At the DFT-r2SCAN level, rhombohedral Ga4AlN2As3 (R3m, No. 160) shows a ΔH_f of -0.2 eV per atom.
At the optB88-vdW level, trigonal SnGeSi (P3m1, No. 156) shows a ΔH_f of 0.1 eV per atom.